Crystal & Space group & Functional & Result \\
\hline
BiNdRb$_2$S$_4$ & P2/m, No. 10 & r2SCAN+rVV10 & electron effective mass m$_e$* along the b direction 0.21 m_0; CB effective mass m$_e$* at 8° from the a* direction 0.76 m_0; conduction-band effective mass at 8° from the c axis 2.0 m_0 \\
KNaV4O9·2H2O & C2/c & r2SCAN+U & CB effective mass m$_e$* at 6° from the a* direction 9.5 m_0 \\